formula	symmetry	case	method	result
CrCuP₂Se₆ (001) surface	C2	terminated by 3 Se, with P beneath	r2SCAN+rVV10	vertical relaxation of surface selenium (negative towards the centre of the slab) 0.00 Å
CoCrSi (001) surface	Pnma	Cr-terminated, with Si beneath	r2SCAN	vertical relaxation of surface chromium (negative towards the centre of the slab) -0.14 Å